First-principles data

crystal  case  theory  remark  isotropic ¹⁷⁷Hf hyperfine coupling a [MHz]  axial ¹⁷⁷Hf hyperfine coupling b (A∥ = a + 2b) [MHz]
monoclinic HfO2  Mn(Hf) defect, charge 0, spin 3/2, about C1 symmetry, nucleus: Hf with 7 O at 2.05 to 2.27 Å, 3.29 Å from the atom with the most spin  PBEsol on HSE06 geometries  hardly checked against measurements for such a metal; the isotropic part lacks core polarization  5.53  0.39